HfTiPt10 (space group C2/m) by PBEsol => E_form -0.7 eV atom⁻¹
Al₄Au₃GeLa₂ (space group No. 115) by r2SCAN => E_form -0.8 eV atom⁻¹
C₃HfSiTi₃ (space group No. 160) by MACE-MPA-0 (machine-learned potential) => E_form -0.8 eV atom⁻¹
zinc aluminum telluride (space group No. 111) by PET-OMAD-S (machine-learned potential) => E_form -0.4 eV atom⁻¹
NbRh (space group No. 123) by PBEsol => E_form -0.4 eV atom⁻¹
CsRbLi2Cd2Te4 (space group C222) by r2SCAN => E_form -1.1 eV atom⁻¹
GeV₅ (space group No. 65) by mBEEF (remark: doubtful: it includes the strain energy of another functional's geometry) => E_form -0.2 eV atom⁻¹
Ge₃Nb₂ (space group No. 12) by r2SCAN => E_form -0.2 eV atom⁻¹
Cl₆MgTi (space group No. 147) by r2SCAN => E_form -1.9 eV atom⁻¹
NbSe₃Sr (space group No. 221) by BLYP => E_form -1.1 eV atom⁻¹
AuNi₉Sb₂ (space group No. 123) by SevenNet-l3i5 (machine-learned potential) => E_form -0.1 eV atom⁻¹
AgCo₂CuNi₁₂ (space group No. 65) by r2SCAN => E_form 0.1 eV atom⁻¹